amorphous InZnO_x (In/Zn = 1/2), O atom (bonded to 2 In and 1 Zn; to 2 In and 2 Zn without the defect; 1.61 Å from the defect) at interstitial H (charge +1; as a hydroxyl; nearest metals Zn at 2.3 Å, In at 2.7 Å, Zn at 2.8 Å, In at 2.9 Å and Zn at 3.0 Å) / LAK on r²SCAN geometries (remark: such values missed their lab check; a learned potential made the glass; includes a lasting rearrangement of the glass) / electric quadrupole coupling constant C_Q of the O-17 nucleus 3.21 MHz
amorphous oxide with a metal composition of In:Ga:Zn = 2:1:2, O atom (bonded to 1 In, 1 Ga and 2 Zn; 2.49 Å from the defect) at an O vacancy (charge 0; the missing O was bonded to 2 In and 2 Ga; nearest metals In at 1.9 Å, Ga at 2.1 Å, Ga at 2.2 Å, In at 2.4 Å and Zn at 2.9 Å) / LAK on r²SCAN geometries (remark: such values missed their lab check; a learned potential made the glass; it may ionize in a larger cell; the sign means little, as η is near 1) / electric quadrupole coupling constant C_Q of the O-17 nucleus -2.36 MHz
amorphous InGaO_x (In/Ga = 2/1), O atom (bonded to 3 In and 1 Ga at 1.88 to 2.42 Å), defect-free quenched configuration #6 / HSE06 on r²SCAN geometries (remark: such values missed their lab check; a learned potential made the glass) / electric quadrupole coupling constant C_Q of the O-17 nucleus 2.44 MHz
amorphous oxide with a metal composition of In:Ga:Zn = 2:1:3, O atom (of a hydroxyl; neighbours In at 2.16 Å (which has 6 O), In at 2.22 Å (5 O), Zn at 2.28 Å (5 O); H at 0.964 Å; 0.96 Å from the defect) at interstitial H (charge +1; as a hydroxyl; nearest metals In at 2.7 Å, In at 2.8 Å, Zn at 2.8 Å, Zn at 2.8 Å and Ga at 3.1 Å) / LAK on r²SCAN geometries (remark: such values missed their lab check; a learned potential made the glass; includes a lasting rearrangement of the glass) / electric quadrupole coupling constant C_Q of the O-17 nucleus -7.13 MHz / electric field gradient asymmetry parameter 0.38
amorphous InZnO_x (In/Zn = 5/1), O atom (bonded to 3 In and 1 Zn; 3.34 Å from the defect) at interstitial H (charge -1; as a hydroxyl; nearest metals Zn at 2.5 Å, Zn at 2.7 Å, In at 2.8 Å, In at 2.8 Å and In at 2.9 Å) / DFT (r2SCAN) (remark: such values missed their lab check; a learned potential made the glass; it may ionize in a larger cell; metals trap two of the electrons, and in HSE06 such forms are almost never as stable as charge +1) / electric quadrupole coupling constant C_Q of the O-17 nucleus 2.33 MHz / electric field gradient asymmetry parameter 0.73
amorphous GaZnO_x (Ga/Zn = 2/1), O atom (bonded to 3 Ga; 3.45 Å from the defect) at an O vacancy holding one H (charge -1; as H on metal; the missing O was bonded to 2 Ga and 1 Zn; nearest metals Ga at 1.6 Å, Zn at 1.8 Å, Ga at 3.1 Å, Zn at 3.4 Å and Ga at 3.5 Å) / LAK on r²SCAN geometries (remark: such values missed their lab check; a learned potential made the glass; metals trap two of the electrons) / electric quadrupole coupling constant C_Q of the O-17 nucleus 5.55 MHz
amorphous In-Ga oxide (In:Ga = 1:1), O atom (bonded to 2 In and 1 Ga; 2.98 Å from the defect) at an O vacancy holding one H (charge +1; as H on metal; the missing O was bonded to 1 In and 2 Ga; nearest metals Ga at 1.9 Å, Ga at 1.9 Å, In at 2.4 Å, In at 3.4 Å and Ga at 3.5 Å) / LAK on r²SCAN geometries (remark: such values missed their lab check; a learned potential made the glass) / electric quadrupole coupling constant C_Q of the O-17 nucleus 5.08 MHz
amorphous In-Zn oxide (In:Zn = 2:1), O atom (bonded to 3 In and 1 Zn; 3.20 Å from the defect) at an O vacancy with one H 3.1 Å away (charge -1; as H on metal; the missing O was bonded to 3 In; the metals nearest to the vacant site are In at 1.5 Å, In at 2.1 Å, In at 2.4 Å, Zn at 2.4 Å and In at 3.6 Å) / HSE06 on r²SCAN geometries (remark: such values missed their lab check; a learned potential made the glass; it may ionize in a larger cell; metals trap two of the electrons, and in HSE06 such forms are almost never as stable as charge +1; includes a lasting rearrangement of the glass) / electric quadrupole coupling constant C_Q of the O-17 nucleus -3.56 MHz